Simulation summary

HSE06 with spin-orbit coupling where it matters, over all directions predicts that ZrSe₃ (zirconium triselenide) (P2₁/m) has an average electron effective mass of 0.36 m_0. r2SCAN+rVV10 predicts that Bi₂CdIr₂La (P4̄m2) has a cell volume per atom of 24.6 Å3/atom. Boltzmann equation in r2SCAN+rVV10 predicts that Ag₂SiO₃ (silver metasilicate) (Pca2₁) (temperature: 300) has a mean fractional phonon linewidth ⟨Γ/ω⟩ at T = 300 K from vdW-corrected r²SCAN of 10.3 %. isotropic Eliashberg theory in r2SCAN gives C₃V₄ (Cmmm) (spin-orbit: if heavy) a T_c from the isotropic Eliashberg equations using r2SCAN with any SOC correction applied of 2.4 K. r2SCAN+U gives F₃HMn₂ (P2₁/c) a mass density of 3.69 g/cc. DFT-r2SCAN gives In₁₅Mg₂N₂₄Sn₂Y₅ (P3) a mass density of 6.35 g/cc and a cohesive energy (E_coh) of 4.28 eV/atom. DFT-r2SCAN gives LiZrCoSi (F-43m) a calculated lowest direct bandgap of 1.94 eV. isotropic Eliashberg theory in r2SCAN gives InPtSc (P6̄2m) an isotropic Eliashberg T_c of 3.0 K. DFT-r2SCAN gives Ag₃IK₂S₂ (R3̄m) a calculated lowest direct bandgap of 2.40 eV and a calculated band gap with SOC of 2.36 eV. DFT-HSE06 predicts that CdPrRbSe₃ (Cmcm) (remark: 4f levels left out) has a calculated lowest direct bandgap of 2.85 eV. DFT-r2SCAN predicts that RhPdBeAl5 (P-6m2) has a magnetization M of 0.00 μ_B/atom. r2SCAN, from the Fermi surface predicts that CFSc₂ (P4/mmm) has a directionally averaged Drude plasma energy of 4.35 eV.